tetragonal perovskite PbTiO3 / B3LYP / formation energy from the elements -2.54 eV atom⁻¹ [experimental value: formation enthalpy = -286.5 kcal/mol (distorted CaTiO3 type, 298 K)]
Ca3La2Ag3BiF18 [P3, no. 143] / PBE0 / formation energy from the elements -3.27 eV atom⁻¹
(NO2)NbF6 [Cmmm] / r²SCAN+rVV10 / formation energy from the elements -2.30 eV atom⁻¹
YPdZn [Pnma, no. 62] / r²SCAN+rVV10 / formation energy from the elements -0.76 eV atom⁻¹
LaRh5P2 [Immm, no. 71] / DFT-r2SCAN / formation energy from the elements -0.93 eV atom⁻¹
Sr4Hf3O10 [I4/mmm, no. 139] / DFT-r2SCAN / formation energy from the elements -3.57 eV atom⁻¹
ordered CdTe0.75S0.25 [Pmm2, no. 25] / r²SCAN+rVV10 / formation energy from the elements -0.56 eV atom⁻¹
Zr15ReO32 [P1] / DFT-r2SCAN / formation energy from the elements -3.56 eV atom⁻¹
Zn2Mn3O8 [P63mc] / DFT-r2SCAN / formation energy from the elements -1.91 eV atom⁻¹
Ca16RuSi7O32 [Cm, no. 8] / DFT-r2SCAN / formation energy from the elements -3.18 eV atom⁻¹
Al8SnO14 [Pmc21, no. 26] / DFT-r2SCAN / formation energy from the elements -2.96 eV atom⁻¹
Ca3Pt2P3 [Cmcm, no. 63] / DFT-r2SCAN / formation energy from the elements -1.24 eV atom⁻¹
Zn(SH)Br [P63mc, no. 186] / r²SCAN+rVV10 / formation energy from the elements -0.62 eV atom⁻¹
SrPd3Zn2 [P6/mmm, no. 191] / DFT-r2SCAN / formation energy from the elements -0.68 eV atom⁻¹
Y4SiN3 [P63/mmc] / DFT-r2SCAN / formation energy from the elements -1.58 eV atom⁻¹
Ca3Au4Ga7 [Immm, no. 71] / DFT-r2SCAN / formation energy from the elements -0.56 eV atom⁻¹
Ag2CuAsS4 [I-4, no. 82] / r²SCAN+rVV10 / formation energy from the elements -0.19 eV atom⁻¹
HfGa [Pnma] / DFT-PBEsol / formation energy from the elements -0.57 eV atom⁻¹
ordered BTe0.0625Se0.9375 [Cm, no. 8] / r²SCAN+D4 / formation energy from the elements -0.20 eV atom⁻¹
CuMg2GaSe4 [Pmn21, no. 31] / r²SCAN+rVV10 / formation energy from the elements -0.98 eV atom⁻¹
Tm3Al4 [Cmcm, no. 63] / DFT-r2SCAN / formation energy from the elements -0.44 eV atom⁻¹
LaBi3S6 [P21/m] / r²SCAN+rVV10 / formation energy from the elements -0.98 eV atom⁻¹
RuRh36Sn23 [R3] / DFT-r2SCAN / formation energy from the elements -0.30 eV atom⁻¹
La4Zn3O9 [Pnma, no. 62] / DFT-r2SCAN / formation energy from the elements -2.86 eV atom⁻¹